compound  space group  case  theory  remark  result
Ir_i in amorphous Y2O3  -  charge q = -1, EF − E_VBM = Eg/2, mean of the per-cell minimum-energy sites  HSE06 on r²SCAN geometries  not checked against measurements; a learned potential made the glass  solution energy relative to a free Ir atom -3.13 eV
amorphous In-Ga-O with In:Ga = 1:2  -  O atom (bonded to 1 In and 2 Ga at 1.97 to 2.12 Å), defect-free quenched configuration #4  r²SCAN with semicore states  such values missed their lab check; a learned potential made the glass  ¹⁷O quadrupole coupling C_Q (eQV_zz/h) 5.05 MHz
amorphous In-Ga-Zn oxide (In:Ga:Zn = 2:1:2)  -  O atom (neighbours Zn at 1.93 Å (which has 4 O), In at 2.09 Å (5 O), In at 2.09 Å (5 O), In at 2.41 Å (6 O)), defect-free, quenched sample 2, 1 eV broadening, energy scale calibrated to ZnO's measured peak  r²SCAN with a full core hole  such values missed their lab check; a learned potential made the glass  O K-edge onset energy (σ = 0.25 Mb) 531.45 eV; E_centroid (O K-edge XAS, 528–548 eV) 538.63 eV; O K-edge NEXAFS peak position (1st of 4) 532.4 eV; absorption peak position E_peak at the O K edge (peak 2 of 4) 534.7 eV; position of the 3rd of 4 oxygen K-edge X-ray absorption peaks 539.2 eV; photon energy of the 4th of 4 absorption maxima at the oxygen K edge 543.2 eV
cubic CaF2  Fm-3m, No. 225  point defect H_i, μ_tot(q = +1) = 0 μB, μ_tot(q = 0) = 1 μB  DFT-HSE06  one charge is never the lowest (negative U); one vibration describes it poorly; such values missed their lab check  Huang–Rhys factor S for relaxation in charge state +1 from the geometry of charge state 0 87; effective phonon frequency ħΩ for charge state +1 in the +1/0 configuration coordinate diagram 70 meV; effective phonon frequency ħΩ for charge state 0 in the +1/0 configuration coordinate diagram 41 meV
bare Pt(111)  -  ordered monolayer of the phosphonic acid C10H6F17O3P (R-PO(OH)2 → RPO3* + H2, R = 1H,1H,2H,2H-perfluorodecyl), 3 molecules per nm², 1 per cell  optB88-vdW on rev-vdW-DF2 geometries  not checked against measurements  energy change per molecule on reaction of the gas with the uncoated surface (negative if energy is released) -1.01 eV
a free-standing (100) film of 4 cation layers cut from polar orthorhombic (Pca21) HfO2  -  polar axis c, with 2 H2O taken up on each face per 25 Å² cell  r²SCAN+rVV10  not checked against measurements  surface stress component parallel to the 5.01 Å lattice vector (positive = tensile) 0.51 N/m; surface stress σs perpendicular to the 5.01 Å cell vector (negative if compressive) -1.29 N/m; magnitude of the surface stress fxy (x along the 5.01 Å cell edge) 1.34 N/m
Al2O3 on GaN(0001)  -  interstitial H (charge +1; 2.1 Å into the amorphous Al2O3 from the interface at the N face (000-1) of GaN; nearest its centre are H at 0.0 Å, O at 1.0 Å and O at 1.6 Å) in a stack  PBEsol on HSE06 geometries  atoms' shifts narrowly missed their lab check; one small model of the interface; the glass has partly ordered; includes a wider rearrangement of the stack  initial-state O 1s XPS shift produced by the defect at a single atomic site 3.3 Å from its center 0.49 eV; initial-state O 1s XPS shift produced by the defect at a single atomic site 3.4 Å from its center -0.36 eV
dimerized Si(100)-(2×1) with one terminal Si-H bond per dimer atom  -  etch step (*Si)2(*SiH)SiBr + Br2(g) → (*Si)2SiBr2 + *SiHBr (Br2 breaking the Si-Si dimer bond), lateral cell size: 1.18 nm²  transition-state theory on r²SCAN+rVV10  this method missed its lab check on barriers; a lower path may exist; for an etchant aimed at that atom, though a free one may go elsewhere  log10(r/s⁻¹) for barrier crossing per vacant site from the gas at 1 Torr and 25 °C -0.2; log10(r/s⁻¹) for barrier crossing per vacant site from the gas at 1 Torr and 250 °C 0.8; log10(r/s⁻¹) for barrier crossing per vacant site from the gas at 1 Torr and 600 °C 1.5; log10 of the rate constant in s⁻¹ for reaction from the adsorbed state at 25 °C 4.6; log10 of the rate constant in s⁻¹ for reaction from the adsorbed state at 250 °C 7.9; log10 of the rate constant in s⁻¹ for reaction from the adsorbed state at 600 °C 9.7
the reaction SiCl4* → SiCl3* + Cl* on Co/Si-terminated CoSi(100) precovered with 1.9 (EtCp) per nm²  -  1.56 nm² cell  harmonic transition-state theory on rev-vdW-DF2  this method missed its lab check on clean surfaces' barriers; DFT didn't follow the whole path; may be too fast, as any rise to the separated fragments isn't counted  lg(k_fwd/s⁻¹) at 200 °C 8.5; lg(k_fwd/s⁻¹) at 300 °C 9.2; lg(k_fwd/s⁻¹) at 400 °C 9.7
trigonal Nb2N  P-31m, No. 162  substitutional vanadium impurity at the niobium site  PBEsol on r²SCAN geometries  not checked against measurements  solution energy of V relative to bulk V and bulk Nb 0.31 eV
gaseous FeF(CO)  -  name: carbonylfluoroiron  G0W0@ωB97X-D3(BJ)//ωB97X-D3(BJ)  not checked against measurements  IE of occupied level 1, numbered from the top with degenerate levels merged 8.5 eV; IE of occupied level 2, numbered from the top with degenerate levels merged 10.2 eV; IE of occupied level 3, numbered from the top with degenerate levels merged 10.5 eV; IE of occupied level 4, numbered from the top with degenerate levels merged 12.1 eV; IE of occupied level 5, numbered from the top with degenerate levels merged 12.8 eV; IE of occupied level 6, numbered from the top with degenerate levels merged 13.0 eV
tetragonal Ti2CN  I4_1/amd, No. 141  interstitial tin (Sn_i) diffusion, ordered phase of the alloy  DFT-r2SCAN  -  QTAIM charge of Sn in the ground-state configuration -0.29 e; magnetic moment of Sn in the lowest-energy state 0 μ_B; relaxation volume in the lowest-energy state 30.0 Å³; minimum Sn-C distance in the ground state 2.15 Å; minimum Sn-Ti distance in the ground state 2.45 Å
ruthenium at the coincidence-lattice interface of rhodium (111) with the nitrogen-terminated (111) face of TiN  -  Γ = 1/1.00 atoms/nm², 16:13 interface supercell, twisted by 13.9°, TiN lattice strained -0.4% and -0.4%  DFT-PBEsol  not checked against measurements; an idealized interface, with no sites tried inside the TiN  segregation energy at the most stable site, relative to a substitutional site in bulk Rh (negative = favorable segregation) -0.12 eV
clean TiO2-terminated tetragonal SrTiO3(001) surface after substitution of 2.5 O nm⁻² by 2 Br each  -  reaction O(surface) + Br2(g) → 2 Br(surface) + 1/2 O2(g), in-plane supercell area: 1.21 nm2  RPBE//r²SCAN+rVV10  not checked against measurements; a rebuilt layer, which a real surface needn't reach  mean differential reaction energy over the range from zero to this coverage 0.02 eV
hydroxylated α-Al2O3(0001) slab bearing 15.3 bridging OH per square nanometer of surface  -  band of the bend of CH bonded to two C and Ru (the 4th highest in wavenumber of 5 such; 2 modes per cell) at the reacting site after the step O-H* + RuCp2 → O-Ru(C5H5)* + CpH, slab model with a cell area of 1.4 nm²  rev-vdW-DF2  not checked against measurements; the product may have lower forms  absolute IR intensity A per cell (E-field perpendicular to the surface) 6.4 km/mol
amorphous-phase InGaZnO4  -  reaction Zn-O + H2S → Zn-SH + H-O of one molecule with one Zn-O bond, at one 2.06 Å bond picked as typical, with the attacked Zn bonded to 5 O, and the leaving O to 1 Ga, 1 Zn and 2 In at angles of 95°, 104° and 125° to the bond  PBE0-D3(BJ) on r²SCAN+rVV10 geometries  the same calculation in r2SCAN+rVV10 missed its lab check on reaction energies; a learned potential made the glass; other bonds change too; the search is unsure in glasses with a metal; the molecule falls apart with no barrier; includes a lasting rearrangement of the glass  product-state energy with the free molecule plus empty glass as the zero of energy (negative = more stable) 1.66 eV
bare (100) surface of MgO  -  band of the symmetric C-H stretch of CH3 bonded to Si (2 modes per cell) at the reacting site after the step SiMe3(NMe2) → SiMe3* + NMe2*, slab model with a cell area of 1.4 nm²  rev-vdW-DF2  the product may have lower forms  average length of the bonds undergoing the stretching vibration 1.103 Å
P-covered Rh(100) surface (atomic P adlayer)  -  periodic surface cell of 1.16 square nanometres  rev-vdW-DF2  -  average formation energy per adsorbed species at 10.3 per square nanometre, relative to PH3 and H2 in the gas phase -2.06 eV; average formation energy per adsorbed species at 13.8 per square nanometre, relative to PH3 and H2 in the gas phase -1.53 eV
amorphous In-Ga-Zn oxide (In:Ga:Zn = 1:3:6)  -  O atom (bonded to 1 Ga and 2 Zn; to 1 In, 1 Ga and 2 Zn without the defect; 3.04 Å from the defect) at an O vacancy holding one H (charge -1; as H on metal; the missing O was bonded to 1 In, 1 Ga and 2 Zn; nearest metals Zn at 1.9 Å, Zn at 2.0 Å, Ga at 2.0 Å, In at 2.2 Å and Zn at 2.8 Å)  DFT-r2SCAN  not checked against measurements; a learned potential made the glass; it may ionize in a larger cell; metals trap two of the electrons, and in HSE06 such forms are almost never as stable as charge +1; without the cell's charged background, about 0.2 eV higher per unit of positive charge; with the core hole its sign may differ  O 1s binding energy shift in the initial-state approximation, relative to the O mean in the pristine film -0.26 eV; initial-state O 1s core-level binding energy shift relative to the same atom in the defect-free structure -0.10 eV
PbZrO3  Pbam  interstitial N  DFT-HSE06  a lower state may be missing; an unsure finite-size correction; the host's gap is unsure; this method missed its lab check  (5+/3+) defect level above the top of the valence band 0.58 eV; (5+/3+) defect level below the bottom of the conduction band 3.34 eV
2H-AlN  -  point defect Ir_Al, q = -1, spin state 2S = 3  r²SCAN + T-matrix  not checked against measurements; the defect's scattering is probably a little low; a charged defect's resonance can depend on the cell's size; leaves out scattering by the defect's spin or reorientation  lowest phonon scattering resonance frequency (sharp or broad) from phase-shift analysis 1.9 THz
Ir(acac)(CO)2* → Ir(CO)2* + acac* step on iridium (211) precovered with 4.4 Al per nm²  -  1.82 nm² cell, acac: acetylacetonate  optB88-vdW//rev-vdW-DF2  the same calculation in rev-vdW-DF2 missed its lab check on clean surfaces' barriers; no saddle, as the path falls straight to the products  E_max(proposed path) − E(gas-phase reactant) -3.88 eV
Hf0.75Zr0.25O2:Gd (Pca2₁, 12.5% cation-site substitution, 3.12% of O sites vacant for charge balance)  -  0 GPa, Hf21Zr7Gd4O62 quasirandom supercell, single configuration, single domain, 1-axis on the long axis, 3-axis on the polarization vector as defined from cubic fluorite  DFT (LDA)  not checked against measurements  C44 74 GPa; C55 69 GPa; C66 101 GPa
amorphous In-Ga-O with In:Ga = 3:1  -  O atom (bonded to 3 In and 1 Ga at 1.85 to 2.60 Å), defect-free quenched configuration #5  r²SCAN with semicore states  such values missed their lab check; a learned potential made the glass  ¹⁷O quadrupole coupling C_Q (eQV_zz/h) 3.84 MHz
amorphous In-Ga oxide (In:Ga = 1:1)  -  In atom (bonded to 5 O; to 6 O without the defect; 3.77 Å from the defect) at an O vacancy with one H 3.3 Å away (charge -1; as H on metal; the missing O was bonded to 1 In and 2 Ga; the metals nearest to the vacant site are In at 1.5 Å, Ga at 1.7 Å, Ga at 2.7 Å, Ga at 3.5 Å and In at 3.7 Å)  DFT-r2SCAN  not checked against measurements; a learned potential made the glass; metals trap two of the electrons, and in HSE06 such forms are almost never as stable as charge +1; without the cell's charged background, about 0.2 eV higher per unit of positive charge; with the core hole its sign may differ  In 1s binding energy shift in the initial-state approximation, relative to the In mean in the pristine film -0.28 eV; initial-state In 1s core-level binding energy shift relative to the same atom in the defect-free structure 0.14 eV
wurtzite Al0.67Sc0.33N(0001) film sandwiched between Ta-terminated TaN(111) electrodes under short-circuit conditions  -  8 cation planes thick, ordered alloy with zigzag chains of the rarer cation, rock-salt TaN strained to fit the film, abrupt single-domain model, polarized from bottom to top, with one N moved from the film's outermost layer into the electrode at the bottom interface, one per 55 Å², neutral cell, planes counted from the interface that the polarization points away from  r²SCAN+rVV10  not checked against measurements; the electrode is strained by up to 5.4%; an electrode reconstructed  average cation Bader charge in cation layer 7 2.22 e; average cation Bader charge in cation layer 8 1.68 e
Al(CH3)2BrCl adsorbed on Al-terminated D023-ZrAl3(110)  -  -  RPBE//rev-vdW-DF2  the same calculation in rev-vdW-DF2 missed its lab check  energy of formation from Al(s), HBr(g), CH4(g), HCl(g) and H2(g) -1.73 eV
the aqueous cleavage of the Si-N bond of SiCl(OH)2-NHSiH3 (a cluster model of nitride with leftover Cl) by H2PO4⁻  -  3 further explicit waters, etchant at 1 mol/L, associative path  LC-ωPBE-D3(BJ)/SMD//B3LYP-D4  this method missed its lab check  Gibbs energy change ΔG for forming the prereaction complex from the separated reactants at 25 °C 6.3 kJ/mol; ΔG_TS1 relative to the sum of the isolated reactants (Si–O bond making, T = 25 °C) 15.6 kJ/mol; ΔG of the first intermediate (adduct) vs. separated reactants at 25 °C 1.5 kJ/mol; ΔG‡(TS2, H transfer) measured from the separated reactants at 25 °C 24.0 kJ/mol; ΔG of the second intermediate vs. separated reactants (adduct, 25 °C) -11.4 kJ/mol; ΔG(separated reactants → Si-N cleavage TS3) at 25 °C 10.6 kJ/mol
amorphous multicomponent oxide with In, Ga and Zn cations in a mole ratio of 1:2:1  -  In atom (bonded to 6 O; 3.38 Å from the defect) at an O vacancy (charge +2; the missing O was bonded to 1 In, 1 Ga and 1 Zn; nearest metals Ga at 1.9 Å, Zn at 2.1 Å, In at 3.0 Å, In at 3.1 Å and In at 3.4 Å)  DFT-r2SCAN  such values missed their lab check, which had only other elements; a learned potential made the glass; the structure isn't a minimum in HSE06; includes a lasting rearrangement of the glass  QCC C_Q for In-115 258 MHz; EFG asymmetry parameter η 0.07
atomic F on the Ti(0001) surface  -  1.9 F atoms/nm², most stable site  r²SCAN+rVV10 on rescaled rev-vdW-DF2 geometries  the same calculation in rev-vdW-DF2 missed its lab check on pure metals; magnetic, but relaxed without spin  adsorption energy of F from gaseous HF with release of ½ H2(g), negative for exothermic adsorption -3.29 eV
one F atom replacing one O atom in amorphous In-Ga-Zn oxide (In:Ga:Zn atomic ratio 5:1:6)  -  average over sites  r²SCAN + transition-state theory  a learned potential made the glass; not checked against measurements; a lower hop is often missed; one hop doesn't show how mobile it is  log₁₀ of the minimum-barrier F site-to-site hop rate (per s), charge +1, at 100 °C -10.2; log₁₀ of the minimum-barrier F site-to-site hop rate (per s), charge +1, at 250 °C -3.6; log₁₀ of the minimum-barrier F site-to-site hop rate (per s), charge +1, at 400 °C 0.0
near-interface Ga vacancy, SiO2 on the polar faces of GaN  -  GaN side of interface 1, 5.9 Å in, Ga-face GaN(0001) in contact with SiO2, bonded to 4 N, EF at VBM of GaN, against α-Ga  HISS  one site in one model; the defect moves or rebonds away from this site; not converged with the cell's size; an unsure charge correction; a hybrid's energy for a metal is a doubtful reference; not checked against measurements  formation energy of the +4 charge state 4.29 eV; formation energy of the +3 charge state 4.85 eV